Formula & Space group & Method & Length of lattice vector a [angstrom] & Lattice constant c [angstrom] & Mass density [g cm⁻³] & Average distance from each atom to its closest neighbor [angstrom] \\
\hline
Lu-Fe-Al compound Lu2FeAl3 & R-3m & PBE & 5.443 & 12.88 & 7.337 & 2.805 \\